Computed values

Ge4SSe2Te (Pm), +1.5% shear strain between [010] and [100] | rev-vdW-DF2 | CBM effective mass: 0.27 m0
Ag2InSbSe4 (Aem2) | r2SCAN | energy relative to the I4̄ ordering: -22.98 meV per atom
LuMg₂La (Fm3̄m, No. 225) | HSE12 | calculated band gap Eg: 0.00 eV
Mn₂Ni₅Co (P3m1, No. 156) | SevenNet-l3i5 (machine-learned potential) (remark: without LO-TO splitting) | highest phonon wavenumber at q = 0 (without LO–TO splitting): 375 1/cm
LiSr₂AuO₄ (P4/mmm, No. 123), biaxial ε∥ = -1%, (001) plane | PBEsol (remark: doubtful: two programs disagree under PBEsol) | CBM effective mass: 1.10 m0
TaFeTe2 (P3m1), spins parallel | LDA | near-Fermi-level density of states (DOS, window half-width ≈ 0.4 eV): 0.720 states/eV per atom | spin polarization ratio near the Fermi energy: -30.41 % | maximum local spin moment: 0.662 μ_B
MnIrO4 (P2/m) | HSE06 (remark: doubtful) | maximum local spin moment: 3.175 μ_B
wurtz-stannite copper zinc silicon sulfide, uniaxially strained by +1.5% along [001] | DD-r²SCANH | calculated Eg (direct): 2.765 eV | median of the optical transition energies: 7.295 eV [lab value: unstrained Cu2ZnSiS4 (wurtz-stannite, Pmn21): smallest direct gap 3.39 eV (single crystal, E perpendicular to c, extrapolated to 0 K, piezoreflectance)]
Sr₂ZrPbO₆ (R3, No. 146) | CAM-B3LYP | calculated Eg (direct): 7.157 eV
HfNbS₃Te (P3m1, No. 156), uniaxially strained by +0.75% along [11̄00] | vdW-DF-cx (remark: doubtful) | near-Fermi-level density of states (DOS, window half-width ≈ 0.2 eV): 0.549 states/eV per atom
W₆Si₃C₂N (P2, No. 3), biaxially strained by +1% in the (001) plane, cell otherwise fixed | LDA | near-Fermi-level density of states (DOS, window half-width ≈ 0.4 eV): 0.488 states/eV per atom
CdZn₃Te₄ (I4̄2m, No. 121) | LDA | calculated band gap Eg: 1.11 eV
TiSnZrS₃Se₃ (R3, No. 146) | TPSS (remark: doubtful: it includes the strain energy of another functional's geometry) | ΔEf: -1.00 eV/atom
Sr₂HfPtO₆ (C2/m, No. 12), P = 10 GPa | SOGGA (remark: doubtful) | hole effective mass (harmonic mean over directions): 2.869 m0
CdMgSeTe (R3m, No. 160) | RPA@r²SCAN | ΔEf: -0.96 eV/atom
CH₇Ga₃O (P1̄, No. 2), biaxial ε∥ = -2.4%, (010) plane | HSE06+D3(BJ) (remark: doubtful) | CBM effective mass: 1.01 m0
RhCo2Ni (Pmm2) | rMS-RPBEl (remark: doubtful: it includes the strain energy of another functional's geometry) | ΔEf: 0.02 eV/atom
InGaSSe (R3m, No. 160) | rVV10 | calculated Eg (direct): 0.165 eV
YZrNO₂ (I2₁2₁2₁, No. 24) | PBEsol | CBM effective mass: 0.55 m0
MgZnSe₂ (R3m, No. 160), biaxial ε∥ = +2.4%, (101̄0) plane | sX-LDA | calculated Eg (direct): 2.206 eV
Heusler FeCo₂Ge (Fm3̄m, No. 225) | mBEEF | calculated band gap Eg: 0.00 eV
ScHgIn₂ (P4/mmm, No. 123) | PBEsol | near-Fermi-level density of states (DOS, window half-width ≈ 0.2 eV): 0.362 states/eV per atom | Fermi-surface average of vF: 7.645 10⁵ m/s
Mo₂Co₃Al (Cmmm, No. 65), P = 6 GPa | r2SCAN | near-Fermi-level density of states (DOS, window half-width ≈ 0.2 eV): 0.674 states/eV per atom
Pb2ZnHgTe4 (P2/m), at 6 GPa | PBEsol | near-Fermi-level density of states (DOS, window half-width ≈ 0.2 eV): 0.277 states/eV per atom
Mg₂SnS₂Te (P3m1, No. 156) | HSE03 | calculated Eg (direct): 1.854 eV
RuRh4Ni5 (P3m1), +0.75% biaxial strain in the (0001) plane | r2SCAN | cell volume per atom: 12.5 Å³/atom
BaFePdP₂ (F222, No. 22) | PBEsol | density: 6.312 g/cm^3 | ⟨dNN⟩: 2.521 Å | cell length a: 5.586 Å | unit cell dimension b: 5.592 Å | lattice parameter c: 12.18 Å | mean distance d_avg of the 4 nearest atoms from the Pd site: 2.316 Å
C₁₀H₂₀N₆NiO₈S₂ (P1̄, No. 2), P = 0.5 GPa | rVV10 (remark: without LO-TO splitting) | highest phonon wavenumber at q = 0 (without LO–TO splitting): 3223 1/cm
HgN₃ (mercurous azide) (P2₁/c, No. 14), P = 2 GPa | r²SCAN+D3(BJ) | CBM effective mass: 1.27 m0
K5AgO2Po (P4/mmm) | r2SCAN | hole effective mass (harmonic mean over directions): 1.618 m0 | G_Hill: 10.89 GPa | Hill-averaged Young's modulus: 28.27 GPa | elastic modulus C11: 42.35 GPa | elastic modulus C12: 9.09 GPa
Pd₂CuSn (P4/mmm, No. 123), P = 6 GPa | r2SCAN | near-Fermi-level density of states (DOS, window half-width ≈ 0.2 eV): 0.372 states/eV per atom | Fermi-surface average of vF: 7.333 10⁵ m/s
C₁₂Cl₈AuN₅O₃ (C2, No. 5) | PBEsol (remark: doubtful) | CBM effective mass: 5.97 m0